hybrid DFT (HSE06) predicts that an O vacancy in amorphous Ga-Zn oxide (Ga:Zn = 1:1) (mean over 4 sites with 2 Ga + 2 Zn around the O site) (remark: a learned potential made the glass; not checked against measurements) has a smallest single-jump barrier for the vacancy to move, charge +2 of 0.65 eV. hybrid DFT (HSE06) gives interstitial H in amorphous In-Zn oxide (In:Zn = 1:2) (mean over 6 sites with 2 Zn around the site) (remark: a learned potential made the glass; not checked against measurements; in r2SCAN it would probably ionise first at some sites; a larger cell would probably lower r2SCAN's barrier at some sites) a lowest barrier for a single H hop between metal atoms, charge state -1 of 0.92 eV. DD-PBE0 predicts that an O vacancy holding two H in amorphous In-Ga-Zn oxide (In:Ga:Zn = 1:3:6) (mean over sites) (remark: a learned potential made the glass; not checked against measurements; a larger cell would probably lower r2SCAN's barrier at some sites) has a minimum activation barrier for one-step recombination of two metal-bound H into H2 at charge 0 of 1.42 eV. DD-PBE0 predicts that the H2 interstitial in amorphous InGaZnO4 (void-adjacent site average) (remark: a learned potential made the glass; not checked against measurements) has a lowest one-step dissociation barrier of H2 to M–H and O–H (charge 0) of 0.52 eV and a lowest single-hop diffusion barrier for H2 (q = 0) of 0.95 eV. HSE06 (relaxed in HSE06) gives an O vacancy in amorphous In-Ga-Zn oxide (In:Ga:Zn = 3:2:1) (mean over sites) (remark: a learned potential made the glass; not checked against measurements) a smallest single-jump barrier for the vacancy to move, charge +2 of 0.63 eV. DD-PBE0 predicts that O-site vacancy in 1:1 In:Ga amorphous oxide (cation atomic ratio) (site-averaged) (remark: a learned potential made the glass; not checked against measurements) has a smallest single-jump barrier for the vacancy to move, charge +2 of 0.77 eV. DD-PBE0 gives an H-occupied O vacancy in amorphous In-Zn oxide with In:Zn = 5:1 (site-averaged) (remark: a learned potential made the glass; not checked against measurements; only 10 of 21 sites gave a value; in r2SCAN it would probably ionise first at most sites) a lowest barrier for a single H hop between metal atoms, charge state +1 of 1.53 eV. hybrid DFT (HSE06) predicts that interstitial H in amorphous In-Ga-Zn oxide (In:Ga:Zn = 3:1:2) (mean over 3 sites with 1 In around the site) (remark: a learned potential made the glass; not checked against measurements; in r2SCAN it would probably ionise first at some sites) has a lowest barrier for a single H hop between metal atoms, charge state -1 of 0.57 eV. DD-PBE0 predicts that O-site vacancy in 3:1 In:Ga amorphous oxide (cation atomic ratio) (site-averaged) (remark: a learned potential made the glass; not checked against measurements; only 10 of 32 sites gave a value; in r2SCAN it would probably ionise first at most sites; a larger cell would probably lower r2SCAN's barrier at most sites) has a smallest single-jump barrier for the vacancy to move, charge 0 of 1.96 eV. DFT (r2SCAN) predicts that an O vacancy holding one H in amorphous In2O3 (mean over sites) (remark: a learned potential made the glass; not checked against measurements; in r2SCAN it would probably ionise first at most sites) has a lowest barrier for a single H hop between metal atoms, charge state +1 of 1.74 eV. DFT (r2SCAN) predicts that the V_O-2H complex in a-InGaZnO with In:Ga:Zn = 5:1:3 (site-averaged) (remark: a learned potential made the glass; not checked against measurements) has a lowest barrier for a single H hop between metal atoms, charge state 0 of 0.76 eV. hybrid DFT (HSE06) predicts that H at an interstitial site in amorphous In-Ga-Zn oxide (In:Ga:Zn = 2:2:1 at. ratio) (arithmetic mean of 3 sites, each with 1 Ga and 1 Zn adjacent to the hydroxyl group's O atom) (remark: a learned potential made the glass; not checked against measurements) has a lowest single-hop barrier, charge +1, proton hopping to another O of 0.76 eV. hybrid DFT (HSE06) predicts that H at an interstitial site in amorphous In-Ga-Zn oxide (In:Ga:Zn = 2:1:2 at. ratio) (arithmetic mean of 3 sites, each with 1 In and 2 Zn adjacent to the hydroxyl group's O atom) (remark: a learned potential made the glass; not checked against measurements) has a lowest single-hop barrier, charge +1, proton hopping to another O of 0.79 eV. hybrid DFT (HSE06) predicts that O-site vacancy in 1:2 Ga:Zn amorphous oxide (cation atomic ratio) (O site with 2 Ga + 2 Zn neighbours, averaged over 3 sites) (remark: a learned potential made the glass; not checked against measurements) has a smallest single-jump barrier for the vacancy to move, charge +2 of 0.74 eV. DD-PBE0 predicts that a H2_i molecule in a-In-Ga-Zn-O at an In:Ga:Zn atomic ratio of 1:2:1 (void-adjacent site average) (remark: a learned potential made the glass; not checked against measurements) has a lowest one-step dissociation barrier of H2 to M–H and O–H (charge 0) of 0.56 eV and a lowest single-hop diffusion barrier for H2 (q = 0) of 0.95 eV. hybrid DFT (HSE06) predicts that H at an interstitial site in amorphous In-Ga-Zn oxide (In:Ga:Zn = 2:3:1 at. ratio) (arithmetic mean of 9 sites, each with 1 In and 1 Ga adjacent to the hydroxyl group's O atom) (remark: a learned potential made the glass; not checked against measurements) has a lowest single-hop barrier, charge +1, proton hopping to another O of 0.69 eV. HISS predicts that an O vacancy holding two H in amorphous In-Ga oxide (In:Ga = 2:1) (mean over sites) (remark: a learned potential made the glass; not checked against measurements; only 4 of 8 sites gave a value; in r2SCAN it would probably ionise first at some sites) has a lowest energy barrier for converting two metal-bonded hydrogen atoms into one metal-bonded hydrogen and a hydroxyl group in a single hop (charge state 0) of 1.47 eV. DFT (r2SCAN) gives interstitial hydrogen in amorphous indium zinc oxide (In:Zn = 1:5) (site-averaged) (remark: a learned potential made the glass; not checked against measurements) a lowest single-hop barrier, charge +1, proton hopping to another O of 0.63 eV. hybrid DFT (HSE06) predicts that an H-occupied O vacancy in amorphous In-Ga oxide with In:Ga = 1:2 (site-averaged) (remark: a learned potential made the glass; not checked against measurements) has a lowest barrier for a single H hop between metal atoms, charge state +1 of 1.41 eV and a smallest single-jump barrier for metal-bonded H to form a hydroxyl group, charge state +1 of 1.28 eV. HSE06 (relaxed in HSE06) predicts that O-site vacancy in 5:1 Ga:Zn amorphous oxide (cation atomic ratio) (site-averaged) (remark: a learned potential made the glass; not checked against measurements) has a smallest single-jump barrier for the vacancy to move, charge +2 of 0.74 eV. DD-PBE0 gives a H2_i molecule in a-In-Ga-Zn-O at an In:Ga:Zn atomic ratio of 2:1:1 (void-adjacent site average) (remark: a learned potential made the glass; not checked against measurements) a lowest one-step dissociation barrier of H2 to M–H and O–H (charge 0) of 0.55 eV and a lowest single-hop diffusion barrier for H2 (q = 0) of 0.97 eV. DFT (r2SCAN) gives interstitial hydrogen in amorphous indium gallium oxide (In:Ga = 1:5) (site-averaged) (remark: a learned potential made the glass; not checked against measurements; in r2SCAN it would probably ionise first at some sites) a lowest barrier for a single H hop between metal atoms, charge state -1 of 0.81 eV. HISS gives oxygen vacancy in amorphous In–Ga–Zn–O (In:Ga:Zn = 1:4:1) (site-averaged) (remark: a learned potential made the glass; not checked against measurements) a smallest single-jump barrier for the vacancy to move, charge +2 of 0.82 eV. HISS predicts that interstitial H in amorphous Ga-Zn oxide (Ga:Zn = 2:1) (mean over sites) (remark: a learned potential made the glass; not checked against measurements) has a lowest single-hop barrier, charge +1, proton hopping to another O of 0.83 eV and a smallest single-jump barrier for metal-bonded H to form a hydroxyl group, charge state -1 of 1.81 eV.